compound	case	method	remark	intensity-weighted mean harmonic frequency [cm-1]
Q³ α-cristobalite SiO<sub>2</sub>(101) surface (4.9 SiOH nm⁻²)	band of the bend of OH bonded to Si (the lower in wavenumber of 2 such; 3 modes per cell) at the reacting site after the step In-O-H* + HfCl4 → In-O-HfCl3* + HCl (earlier: InMe3 binds at O-H and loses Me as CH4, then H2O replaces the grafted group's Me with OH, releasing CH4 (twice)), 1.6 nm² cell	r2SCAN+rVV10	such values missed their lab check in r2SCAN+rVV10; the product may have lower forms	870